[PBE] orthorhombic ordered Cd0.8Zn0.2Te [Imm2, orthorhombic]: volume = 34.8 Å³ per atom
[PBE+D3(BJ)] gamma-GaSe [R3m, rhombohedral], sheet, 1-layer-thick film: cleavage energy = 0.31 J/m²
[PBEsol] rhombohedral Lu2IrAgBi2 [R3m, rhombohedral], point defect Pt_Ag, 1-in-4 replacement: average DOS within approximately ±0.4 eV of the Fermi level = 0.181 states/eV per atom
[PBEsol] face-centered cubic Pd, (111)-oriented surface, slab thickness = 6.8 Å: average DOS within approximately ±0.2 eV of the Fermi level = 2.558 states/eV per atom